{"formula": "monoclinic sodium orthoantimonate", "sg": "P2/c", "xc": "G0W0@r2SCAN", "calculated difference between the direct and fundamental G0W0 band gaps without excitonic effects [eV]": 0.00}